First-principles data

crystal; symmetry; system; method; DOS near E_F (about ±0.4 eV) [states/eV per atom]
Pt2AuCu; P63/mmc; Zn substituting for Cu, 12.5% Zn; r²SCAN; 0.543
FeAl2; Fd-3m; neutral Al vacancy (12-fold site), 24-atom cell; HSE12s; 0.397
IrZnIn2; P63/mmc, #194; neutral neon in an interstitial position, 32-atom cell; r²SCAN; 0.218
Co2Hf3Si4; C2/m, #12; neutral hafnium vacancy (13-fold site), 27-atom cell; OFR2; 0.537
AgCu2SnSe4; I-42m, #121; neutral selenium vacancy, 32-atom cell; r²SCAN; 0.513
CaAg2TeSe4; Imma, #74; neutral silver vacancy (site 2 of 2), 32-atom cell; HSE06; 0.367
Mg2Au; Pnma; neutral Mg vacancy (site 2 of 2), 24-atom cell; r²SCAN; 0.323
HfTiCrSi2; Cmmm, #65; -; HSE06; 0.301
BaLaO; P4/nmm, #129; -; vdW-DF-cx; 1.079
La2IrRh2Hg; C2/m, #12; -; optB88-vdW; 0.672
Ta6CoSn2; P31m, #157; -; LDA; 0.657
MoVS4; -; two-dimensional structure; WC; 0.544